First-principles data

[HSE06] Co4ZnIn3 (P4/mmm): bulk modulus K = 157 GPa